- N on Se's site in free-standing monolayer WSe2 (2H) under 2% biaxial tension: r2SCAN+rVV10 (remark: not checked against measurements) uncharged-defect formation energy (μ from N2 gas and solid Se) 1.35 eV
- ruthenium atom replacing tungsten in a free-standing 2H-WS2 monolayer: HSE06 hybrid DFT (remark: a hybrid suits the metal reservoir poorly; not checked against measurements) zero-charge defect formation energy, elemental metal reservoirs hcp Ru and bcc W 2.75 eV